According to rev-vdW-DF2 with HSE06 band edges, Be on Ta's site in B-Ta2O5 (C2/c) (with the pure elements as reservoirs) (remark: not checked against measurements) has a defect formation enthalpy with the Fermi energy at midgap of 5.51 eV and a lowest-formation-energy charge state at midgap of -3 e.

According to optB88-vdW//rev-vdW-DF2, AlH(N(CH3)2)2 adsorbed on Al/Ni-terminated NiAl(110) (remark: the same calculation in rev-vdW-DF2 missed its lab check on binding energies) has a ΔG_ads (harmonic approximation, 200 °C, 10 Pa) of -1.10 eV, a ΔG_ads (harmonic approximation, 300 °C, 10 Pa) of -0.78 eV and a ΔG_ads (harmonic approximation, 400 °C, 10 Pa) of -0.48 eV.

At the ωB97M(2)//PBE0-D3(BJ) level, the gas-phase reaction Ta(OEt)5 → Ta(OH)(OEt)4 + C2H4 (remark: not checked against measurements) shows an enthalpy of reaction at 298 K of 67.0 kJ/mol.

According to harmonic transition-state theory on rev-vdW-DF2, the surface reaction CH₃CHOH_ads → CH₂CHOH_ads + H_ads on single-crystal Rh(111) (remark: this method missed its lab check on barriers) has a log10 of the rate constant of the forward reaction in s⁻¹ at 200 °C of 8.5, a log10 of the rate constant of the forward reaction in s⁻¹ at 300 °C of 9.2, a log10 of the rate constant of the forward reaction in s⁻¹ at 400 °C of 9.7 and a log10 of the reverse reaction rate per site in s⁻¹ at unit coverages and 300 °C of 6.8.

At the r²SCAN+rVV10 level, Be-doped wurtzite Al₀.₆₇Sc₀.₃₃N with 12.5% cation substitution and compensating N vacancies on 4.17% of N sites (stress-free, one quasi-random Al26Sc16Be6N46 cell, single domain) (remark: not checked against measurements) shows an e33 of 2.80 C/m2, an e31 of -0.55 C/m2, an e15 of -0.16 C/m2 and an effective thin-film piezoelectric coefficient e31,f of -2.44 C/m2.

According to LAK on r²SCAN geometries, an O atom (bonded to 2 In, 1 Ga and 1 Zn; 3.23 Å from the defect) at interstitial H (charge -1; as a hydroxyl; nearest metals Ga at 2.5 Å, In at 2.7 Å, Ga at 2.8 Å, In at 3.0 Å and Zn at 3.1 Å) in amorphous In-Ga-Zn oxide (In:Ga:Zn = 1:1:2) (remark: such values missed their lab check; a learned potential made the glass; the structure isn't a minimum in HSE06; metals trap two of the electrons, and in HSE06 such forms are almost never as stable as charge +1; includes a lasting rearrangement of the glass) has a C_Q(¹⁷O) of 0.96 MHz.

According to r²SCAN+rVV10, SF₆ on an a-Al₂O₃ surface with an OH density of 7.2 nm⁻² (coverage 0.90 per nm², intact) (remark: one small patch, and a learned potential made the glass; the surface is metastable, as it has a lower form; a bond of the surface opens) has a closest-contact distance between adsorbate F and surface Al atoms not bonded to each other of 3.15 Å and a largest S-F bond length change, adsorbed minus free molecule of 0.016 Å.

According to r²SCAN+rVV10, the reaction O-AlMe2* + H → O-AlMe* + CH4 (ligand's removal by a hydrogen atom; following O-H* + AlMe3 → O-AlMe2* + CH4; the grafted Al is bonded to one O and one OH of the surface) on α-cristobalite SiO2(101) with 4.9 single silanols per nm² (1.63 nm² cell) has a ΔZPE‡ (transition state minus adsorbed state) of 0.12 eV, a ZPE contribution to the saddle-point energy relative to the separated reactants of 0.14 eV, a change in the pre-reaction adsorption energy on including ZPE of 0.02 eV and a zero-point energy correction to the reaction energy from the separated reactants to the separated products of 0.23 eV.

At the ωB97M-V//ωB97X-D3(BJ) level, the gas-phase dissociative ionization e⁻ + HfH(NMe2) → Hf(NMe2) + H⁺ + 2 e⁻ (remark: not checked against measurements; the spin-orbit correction may lower a closed shell slightly too much) shows a 0 K thermochemical limit for the reaction of 16.35 eV.

According to scalar-relativistic MP2, an isolated pair of neutral H and Kr atoms (lowest electronic state found, relative to the separate atoms) (remark: not checked against measurements) has an energy relative to the separated atoms at R = 0.25 Å of 468.1 eV, an energy relative to the separated atoms at R = 0.3 Å of 314.0 eV, an energy relative to the separated atoms at R = 0.35 Å of 223.1 eV, an energy relative to the separated atoms at R = 0.4 Å of 165.0 eV, an energy relative to the separated atoms at R = 0.45 Å of 125.1 eV and an energy relative to the separated atoms at R = 0.5 Å of 96.16 eV.

At the r²SCAN+rVV10 level, the reaction GeH2(g) + H* → GeH3* (insertion in a surface bond) at a surface Si atom on H-covered Si(001)-2×1 (2.36 nm² cell) (remark: not checked against measurements) shows an energy barrier measured from the adsorbed state of 0.18 eV, a relative energy of the transition state (zero = separated reactants) of -0.85 eV and an activation energy for the back reaction of 1.43 eV.

According to HISS, an O vacancy near the interface of amorphous Al2O3 on amorphous InGaZnO4 (1.5 Å into the amorphous InGaZnO4 from interface 1, at a site bonded to 1 Ga + 2 In) (remark: one site in one model; a nearby site is lower; a lower state of another sort isn't counted; the carrier is trapped on other atoms nearby; a lower structure may be missing; the same calculation in HSE06 missed its lab check) has an effective electron correlation energy, U_eff, of the defect in charge state +1 of -0.28 eV.

At the ωB97X-D3(BJ) level, the transition state for SiCl₃(CH₂CH₂CH₃) + cyclo[OSiH₂OSiH₂] → SiCl₂(CH₂CH₂CH₃)(OSiH₂OSiH₂Cl) in the gas phase (singlet path; second reactant: a molecular model of a siloxane ring of two Si; surface modeled: silica) shows a r_Si–Cl (forming bond) of 3.19 Å and a Mayer's bond order for the nascent silicon-chlorine bond of 0.08.

At the CCSD(T)//ωB97X-D3(BJ) level, the gas-phase dissociative ionization e⁻ + ReF → Re + F⁺ + 2 e⁻ (remark: not checked against measurements; includes a large, rough spin-orbit shift; a ground state's spin is unsure) shows a 0 K thermochemical limit for the reaction of 21.63 eV.

According to LAK + Landauer transport, interstitial O at the asymmetric 77° grain boundary (9 -5 -4 -3)/(-3 8 -5 -7) in hcp Ru (site ranked 110 of 116 from the most stable by a learned potential, 1.09 solute atoms per nm²) (remark: the same calculation in r2SCAN missed its lab check on pure metals' clean boundaries) has a solute contribution to the specific grain boundary resistance of 0.028 fΩ m², a Sharvin-corrected specific resistance of 0.741 fΩ m², an electron reflection coefficient R (mean), (9 5̄ 4̄ 3̄) side incidence of 52.3 %, an electron reflection coefficient R (mean), (3̄ 8 5̄ 7̄) side incidence of 56.0 % and a ballistic Landauer conductance per unit area of 0.7309 ×10¹⁵ S/m².

At the DFT (r2SCAN) level, an O atom (bonded to 1 Ga and 2 Zn; 3.94 Å from the defect) at interstitial H (charge +1; as a hydroxyl; nearest metals Zn at 2.3 Å, Ga at 2.4 Å, Ga at 2.7 Å, Zn at 2.8 Å and Zn at 3.2 Å) in a-InGaZnO (In:Ga:Zn = 1:1:4) (remark: not checked against measurements; a learned potential made the glass; includes a lasting rearrangement of the glass; without the cell's charged background, about 0.2 eV higher per unit of positive charge; with the core hole its sign may differ) shows an initial-state chemical shift of the O 1s binding energy from its mean in the defect-free film of -0.31 eV and a ΔEB(O 1s, initial state) with respect to the same site in the defect-free cell of -0.01 eV.